Computed values

Within r2SCAN+rVV10, Ag2I2TeZn in P3m1 is found to have an electron density-of-states effective mass of 0.15 m0, a m*e along the lightest axis of 0.14 m0, a m*e along the heaviest axis of 0.21 m0, an energy separation to the next conduction band at the CBM of 0.94 eV, a hole DOS mass of 1.43 m0 and an effective hole mass mh* along the direction of smallest mass of 0.54 m0. Within r2SCAN+D4, AgHCO3 in P-1 is found to have an electron density-of-states effective mass of 1.34 m0, a minimum energy separation to the next conduction band for states near the CBM of 2.43 eV, a m*e along the lightest axis of 0.71 m0, a m*e along the heaviest axis of 2.31 m0, an energy separation to the next conduction band at the CBM of 2.66 eV and a hole DOS mass of 3.69 m0. Cd8Cl2Te7 in Cm was studied in r2SCAN+rVV10, where its electron density-of-states effective mass equals 0.16 m0, its m*e along the lightest axis equals 0.16 m0, its m*e along the heaviest axis equals 0.18 m0, its energy separation to the next conduction band at the CBM equals 0.99 eV, its hole DOS mass equals 1.17 m0 and its effective hole mass mh* along the direction of smallest mass equals 0.31 m0. Within r2SCAN+rVV10, InRhSe2Cl2 in P21/m is found to have an electron density-of-states effective mass of 2.75 m0, a m*e along the lightest axis of 0.51 m0, a m*e along the heaviest axis of 5.30 m0, an energy separation to the next conduction band at the CBM of 0.47 eV, a hole DOS mass of 1.23 m0 and an effective hole mass mh* along the direction of smallest mass of 0.18 m0. PSr in P-62m was studied in DFT-r2SCAN, where its electron density-of-states effective mass equals 0.517 m0, its m*e along the lightest axis equals 0.14 m0, its m*e along the heaviest axis equals 1.09 m0, its energy separation to the next conduction band at the CBM equals 0.45 eV, its hole DOS mass equals 1.085 m0 and its effective hole mass mh* along the direction of smallest mass equals 0.454 m0. Within r2SCAN+rVV10, AgCl5Li4 in I4/mmm is found to have an electron density-of-states effective mass of 0.77 m0, a m*e along the lightest axis of 0.40 m0, a m*e along the heaviest axis of 5.93 m0, an energy separation to the next conduction band at the CBM of 2.45 eV, a hole DOS mass of 1.89 m0 and an effective hole mass mh* along the direction of smallest mass of 0.40 m0. CdS4Tl2Zr in C2/c was studied in DFT-r2SCAN, where its electron density-of-states effective mass equals 1.22 m0, its m*e along the lightest axis equals 0.40 m0, its m*e along the heaviest axis equals 3.31 m0, its energy separation to the next conduction band at the CBM equals 0.55 eV, its hole DOS mass equals 0.44 m0 and its effective hole mass mh* along the direction of smallest mass equals 0.18 m0. Within r2SCAN+rVV10, AgSeTl in Pnma is found to have an electron density-of-states effective mass of 0.65 m0, a m*e along the lightest axis of 0.20 m0, a m*e along the heaviest axis of 0.45 m0, an energy separation to the next conduction band at the CBM of 0.00 eV, a hole DOS mass of 1.63 m0 and an effective hole mass mh* along the direction of smallest mass of 0.53 m0.